Calculated properties

Formula, Case, Method, Remark, "net GPC (W, 400 °C) [atoms/nm²]"
WCl6/N2H4 thermal ALD process for W on W(110), "doses: 10 Pa for 2 s then 100 Pa for 10 s, with 5 s purges", a mean-field microkinetic model on RPBE//rev-vdW-DF2 (worse than guessing on published processes), "this model missed its lab check; saturation is unsure, as dense layers rebuild the surface; etching; that may be false, as this functional puts deposition too far uphill; etching may be this functional's error", -0.27